Computed values

- gas-phase reaction H2O + Si(OH)3(Si(OH)3) → SiH(OH)3 + Si(OH)4, second reactant: a molecular model of an oxygen vacancy, which is an Si-Si bond; surface modeled: silica: PBE0-D3(BJ)//ωB97X-D3(BJ) (remark: not checked against measurements) activation enthalpy at 298 K (from separated reactants, singlet path) 116.4 kJ/mol
- the gas-phase reaction GaH2Br → GaH + HBr: r2SCAN-D4//PBE0-D3(BJ) (remark: not checked against measurements; the saddle lies below the separated products) activation enthalpy at 298 K (one step) 192.0 kJ/mol
- gas-phase reaction AlH2(iPr-amd) → AlH2(CH3) + CH3CH(CH3)NC(CH3)NCHCH3, iPr-amd: N,N'-diisopropylacetamidinate: r2SCAN+rVV10//PBE0-D3(BJ) (remark: the same calculation in ωB97M-V missed its lab check on main-group barriers; the saddle lies below the separated products; a bond opens before this saddle, over an unknown barrier) activation enthalpy at 298 K (one step) 205.6 kJ/mol
- the gas-phase abstraction SiH3N(CH3)2 + NH2 → SiH2N(CH3)2 + NH3: r2SCAN-D4//ωB97X-D3(BJ) (remark: the same calculation in ωB97M-V missed its lab check on activation energies) activation enthalpy at 298 K (from separated reactants, doublet path) -7.3 kJ/mol
- vapor-phase conversion of SiHCl3 and Al(C2H5)3 into SiCl3CH2CH3 and AlH(C2H5)2 by exchange of ligands: PW6B95-D3(BJ)//ωB97X-D3(BJ) (remark: not checked against measurements) activation enthalpy at 298 K (from separated reactants, singlet path) 56.7 kJ/mol
- gas-phase oxidative addition CuCp + NH3 → CuH(NH2)Cp: CCSD(T)//ωB97X-D3(BJ) (remark: the same calculation in ωB97M-V missed its lab check on activation energies; a large T1 diagnostic; its basis overbinds saddles with such heavy atoms, so the barrier is probably too low) activation enthalpy at 298 K (from separated reactants, triplet path) 235.2 kJ/mol
- gas-phase reaction Al(CH2CHCH2)(N(CH3)2)2 → Al(N(CH3)2) + CH3N(CH3)CH2CHCH2: r2SCAN-D4//PBE0-D3(BJ) (remark: the same calculation in ωB97M-V missed its lab check on main-group barriers; the saddle lies below the separated products) activation enthalpy at 298 K (one step) 157.5 kJ/mol
- the gas-phase reaction WF6 + cyclo[OSiH2OSiH2OSiH2OSiH2] → W(OSiH2OSiH2OSiH2OSiH2F)F5, second reactant: a molecular model of a siloxane ring of four Si; surface modeled: silica: PBE0-D3(BJ)//ωB97X-D3(BJ) (remark: not checked against measurements; part of the path wasn't followed, so the barrier may be higher) activation enthalpy at 298 K (from separated reactants, singlet path) 78.1 kJ/mol
- gas-phase reaction WOF4 + CH3OH → WO(CH3O)F3 + HF: CCSD(T)//ωB97X-D3(BJ) (remark: the same calculation in ωB97M-V missed its lab check on activation energies; the saddle lies below the separated products; its basis overbinds saddles with such heavy atoms, so the barrier is probably too low) activation enthalpy at 298 K (from separated reactants, singlet path) -8.4 kJ/mol
- gas-phase reaction AlH2(MeCp) → AlH3 + cyclo[C(CH2)CHCHCHCH]: r2SCAN-D4//PBE0-D3(BJ) (remark: the same calculation in ωB97M-V missed its lab check on main-group barriers; the saddle lies below the separated products; a bond opens before this saddle, over an unknown barrier) activation enthalpy at 298 K (one step) 176.8 kJ/mol
- gas-phase reaction HCl + SiH(NH2)3 → H2 + SiCl(NH2)3, second reactant: a molecular model of a hydride on nitride; surface modeled: silicon nitride: PBE0-D3(BJ)//ωB97X-D3(BJ) (remark: not checked against measurements) activation enthalpy at 298 K (from separated reactants, singlet path) 73.5 kJ/mol
- gas-phase formation of SiHCl2SiHCl2 and HCl from SiHCl3 and SiH2Cl2 by silylation: CCSD(T)//ωB97X-D3(BJ) (remark: not checked against measurements) activation enthalpy at 298 K (from separated reactants, singlet path) 272.9 kJ/mol
- gas-phase reaction SiMe3(OMe) + H2O → SiMe3(OH) + MeOH: PBE0-D3(BJ) (remark: not checked against measurements; the barrier from the reactants' complex may be much higher) activation enthalpy at 298 K (one step, from separated reactants) 116.8 kJ/mol, activation entropy at 298 K and 1 bar (one step, from separated reactants) -160 J/(mol K)
- gas-phase abstraction pathway from Al(C2H5)3 + CH3 to Al(C2H4)(C2H5)2 + CH4: ωB97M-V//ωB97X-D3(BJ) (remark: this method missed its lab check on activation energies) activation enthalpy at 298 K (from separated reactants, doublet path) 39.4 kJ/mol
- the gas-phase reaction BiH2(NiPr2) → BiH2(NHiPr) + propene: PBE0-D3(BJ) (remark: not checked against measurements) activation enthalpy at 298 K (one step) 241.0 kJ/mol, activation entropy at 298 K and 1 bar (one step) 9 J/(mol K)
- gas-phase reaction La(OtBu)3 → La(OH)(OtBu)2 + Me2C=CH2: CCSD(T)//PBE0-D3(BJ) (remark: not checked against measurements) activation enthalpy at 298 K (one step) 273.7 kJ/mol
- gas-phase reaction HfCp2Cl2 + Si(OH)(CH3)(OSiH3)2 → Hf(OSi(CH3)(OSiH3)2)CpCl2 + CpH, second reactant: a molecular model of a silanol beside a methyl; surface modeled: a low-k organosilicate: ωB97M-V//ωB97X-D3(BJ) (remark: not checked against measurements) activation enthalpy at 298 K (from separated reactants, singlet path) 41.3 kJ/mol
- gas-phase reaction SiF4 + HI → SiF3I + HF: r2SCAN-D4//ωB97X-D3(BJ) (remark: the same calculation in ωB97M-V missed its lab check on activation energies) activation enthalpy at 298 K (from separated reactants, singlet path) 159.9 kJ/mol
- gas-phase formation of Hf(CH3O)3(SiH3) and SiH3OCH3 from Hf(CH3O)4 and Si2H6 by silylation: PW6B95-D3(BJ)//ωB97X-D3(BJ) (remark: not checked against measurements) activation enthalpy at 298 K (from separated reactants, singlet path) 70.1 kJ/mol
- gas-phase reaction HfCl4 + H2O2 → Hf(OOH)Cl3 + HCl: CCSD(T)//ωB97X-D3(BJ) (remark: the same calculation in ωB97M-V missed its lab check on activation energies; the saddle lies below the separated products; its basis overbinds saddles with such heavy atoms, so the barrier is probably too low) activation enthalpy at 298 K (from separated reactants, singlet path) -9.8 kJ/mol
- gas-phase reaction Si(CH3)4 + HCOOH → Si(CH3)3(OCHO) + CH4: r2SCAN-D4//ωB97X-D3(BJ) (remark: the same calculation in ωB97M-V missed its lab check on activation energies) activation enthalpy at 298 K (from separated reactants, singlet path) 149.8 kJ/mol
- the gas-phase reaction Al(CH3CH(CH2)CH3)I2 → Al(CH3)I2 + CH3CHCH2: RPBE//PBE0-D3(BJ) (remark: the same calculation in ωB97M-V missed its lab check on main-group barriers) activation enthalpy at 298 K (one step) 141.6 kJ/mol
- the gas-phase reaction Hf(N(CH3)2)3Cp + HOSiH2OSiH2OH → Hf(OSiH2OSiH2OH)(N(CH3)2)3 + CpH, path: proton relay through the neighboring OH; second reactant: a molecular model of a pair of neighbouring silanols; surface modeled: silica: PBE0-D3(BJ)//ωB97X-D3(BJ) (remark: not checked against measurements; the direct proton transfer may be lower) activation enthalpy at 298 K (from separated reactants, singlet path) 65.6 kJ/mol
- gas-phase reaction MoO2Br2 + Si(OOH)(OSiH3)3 → MoO2(OOSi(OSiH3)3)Br + HBr, second reactant: a molecular model of a hydroperoxide; surface modeled: silica: r2SCAN-D4//ωB97X-D3(BJ) (remark: not checked against measurements; another of the model's groups binds in the highest saddle, which may lie too low) activation enthalpy at 298 K (from separated reactants, singlet path) 16.9 kJ/mol
- gas-phase reaction SiI3N(CH3)2 → SiIN(CH3)2 + I2: rev-vdW-DF2//PBE0-D3(BJ) (remark: the same calculation in ωB97M-V missed its lab check on main-group barriers; the saddle lies below the separated products) activation enthalpy at 298 K (one step) 216.4 kJ/mol
- gas-phase reaction GeCl3(NEtMe) → GeCl3(NHMe) + C2H4: PBE0-D3(BJ) (remark: not checked against measurements) activation enthalpy at 298 K (one step) 284.8 kJ/mol, activation entropy at 298 K and 1 bar (one step) 0 J/(mol K)
- gas-phase abstraction Pt(CH3)2(cod) + H → Pt(CH2)(CH3)(cod) + H2, cod: 1,5-cyclooctadiene: PW6B95-D3(BJ)//ωB97X-D3(BJ) (remark: the same calculation in ωB97M-V missed its lab check on activation energies) activation enthalpy at 298 K (from separated reactants, doublet path) 13.6 kJ/mol
- the gas-phase reaction AlH2(OEt) → AlH + EtOH: r2SCAN-D4//PBE0-D3(BJ) (remark: not checked against measurements) activation enthalpy at 298 K (one step) 279.8 kJ/mol
- the gas-phase reaction Cu(Me-amd) → CuH + CH3NC(CH3)NCH2, Me-amd: N,N'-dimethylacetamidinate: ωB97M(2)//PBE0-D3(BJ) (remark: the same calculation in ωB97M-V missed its lab check on main-group barriers; the saddle lies below the separated products) activation enthalpy at 298 K (one step) 50.4 kJ/mol
- gas-phase reaction Ta(NtBu)Et3 → Ta(NtBu)HEt2 + C2H4: ωB97M(2)//PBE0-D3(BJ) (remark: not checked against measurements; the saddle lies below the separated products) activation enthalpy at 298 K (one step) 113.1 kJ/mol
- gas-phase reaction MoH2Cp2 + Si(OH)2(OSiH3)2 → MoH(OSi(OH)(OSiH3)2)Cp2 + H2, second reactant: a molecular model of a geminal silanol; surface modeled: silica: r2SCAN-D4//ωB97X-D3(BJ) (remark: not checked against measurements) activation enthalpy at 298 K (from separated reactants, singlet path) 142.2 kJ/mol
- the gas-phase reaction HMe-amd → CH3NC(CH3)NCH2 + H2, HMe-amd: N,N'-dimethylacetamidine: r2SCAN+rVV10//PBE0-D3(BJ) (remark: the same calculation in ωB97M-V missed its lab check on main-group barriers) activation enthalpy at 298 K (one step) 289.9 kJ/mol